First-principles data

Task: estimate the r2SCAN result for monoclinic TlAg2SrF8 [P2/m].
Answer: enthalpy of formation -2.24 eV/atom

Q: What does r2SCAN give for tetragonal HfMnAl2 [P4/mmm]?
A: The enthalpy of formation is -0.36 eV/atom.

Task: estimate the r2SCAN result for MgIr2Ge [Cmcm].
Answer: enthalpy of formation -0.35 eV/atom

Task: estimate the r2SCAN result for trigonal Mg2Al7 [P-31m].
Answer: enthalpy of formation 0.03 eV/atom